Formula  Symmetry  Case  Method  Remark  Result  experimental value
Cs2NiH4(100) surface  No. 139  6.1 Å film  MACE-MPA-0 (machine-learned potential)  -  surface energy per unit area 0.23 J/m²  -
RuSn2  I4/mcm  In substituting for Sn, 1 in 16  DFT-PBEsol  -  density of states within about 0.4 eV of the Fermi energy 0.685 states/eV per atom  -
Mg4RuRhIrAu  P2/m  -  hybrid DFT (HSE06)  -  calculated band-gap energy 0.00 eV  -
Ca5Ge3H  No. 69  Si substituting for Ge (9-fold site), 1 in 12  vdW-DF2  -  density of states within about 0.4 eV of the Fermi energy 0.523 states/eV per atom  -
Cs2Zn2STe2(110) surface  No. 12  12.4 Å film  hybrid DFT (HSE06)  -  calculated band-gap energy 2.96 eV  -
Sc5TeSe5  No. 2  neutral antisite Sc on the Se sublattice (site 1 of 3), 33-atom cell, from the pure elements  hybrid DFT (HSE06)  doubtful: it includes the strain energy of another functional's geometry  E_f 3.61 eV  -
W2RuIr4Cu  P3m1  -  DFT (r2SCAN)  -  cell volume per atom 14.3 Å3/atom  -
Sn4GeSe10  No. 12  freestanding sheet, 1 layer  HSE06+D3  -  calculated direct band gap 1.284 eV  -
Ba3HfTi2O9  No. 164  Sb substituting for Ti, 1 in 6  SCAN+rVV10  -  M_tot per cell 1 μ_B; max. atomic spin moment ms 0.213 μ_B  -
HfRuSb  F-43m  -  PBEsol+SOC  -  density of states within about 0.4 eV of the Fermi energy 1.038 states/eV per atom  -
TiSnTaSe6  P3m1  As substituting for Se (site 6 of 6), 1 in 24  HSE06+D3(BJ)  -  density of states within about 0.4 eV of the Fermi energy 0.211 states/eV per atom  -
Ti4Ta4C7N  No. 121  middle pair  DFT (r2SCAN)  -  density of states within about 0.4 eV of the Fermi energy 0.294 states/eV per atom  -
InCrO2(11-20) surface  No. 166  6.0 Å film  hybrid DFT (HSE06)  doubtful: it includes the strain energy of another functional's geometry  surface energy per unit area 1.58 J/m²  -
Cu2Sb2S5  -  Ti substituting for Sb in a sheet, 1 in 8  r²SCAN+D3(BJ)-ATM  doubtful: the cells may differ in a second way, such as a distortion that only some of them made, so their differences needn't come from the stated change  energy of substitution -3.94 eV  -
CaPd4In2(100) surface  No. 136  3.9 Å film  hybrid DFT (HSE06)  -  calculated band-gap energy 0.00 eV  -
InAlAsSb  R3m  (11-20) surface, 8.6 Å film  r²SCAN+SOC  doubtful: it includes the strain energy of another functional's geometry  surface energy per unit area 0.51 J/m²  -
Sr4AlGaTe8  No. 6  -  TM  doubtful: it includes the strain energy of another functional's geometry  Sr2GaTe4–Sr2AlTe4 mixing energy (P21/m endmembers as reference) 0.085 meV atom⁻¹  -
La3Co2Si2N3(100) surface  No. 139  3.8 Å film  hybrid DFT (HSE06)  -  vacuum work function 2.31 eV  -
In3Ga5Se6S2  No. 156  neutral antisite Ga on the In sublattice (site 3 of 3), 48-atom cell  optB88-vdW  -  calculated maximum gap around the Fermi energy 0.423 eV; calculated HOMO-LUMO gap 0.423 eV  -
La2Sn2O7 pyrochlore  -  Cd substituting for Sn, 1 in 8  r²SCAN+rVV10  -  M_tot per cell 2 μ_B; max. atomic spin moment ms 0.252 μ_B  -
InSbSe2(10-10) surface  No. 166  7.2 Å film  DFT-PBEsol  -  average nearest-neighbor distance 2.740 Å; separation of the film's two opposite outermost atomic planes 6.391 Å; smallest interatomic separation 2.607 Å  -
HfO2  No. 137  Bi substituting for Hf, 1 in 16  hybrid DFT (HSE06)  -  calculated maximum gap around the Fermi energy 3.671 eV; calculated HOMO-LUMO gap 1.125 eV; M_tot per cell 1 μ_B; max. atomic spin moment ms 0.169 μ_B  undoped HfO2 (phase not stated): band gap = 5.8 eV
MgZn5Se4Te2(10-10) surface  No. 157  18.5 Å film  GLLB-SC  -  calculated direct band gap 2.842 eV  -
GeS2  No. 43  -  DD-RSH-CAM  -  calculated maximum gap around the Fermi energy 4.511 eV; calculated HOMO-LUMO gap 4.511 eV  GeS2 (phase not stated): band gap = 3.4 eV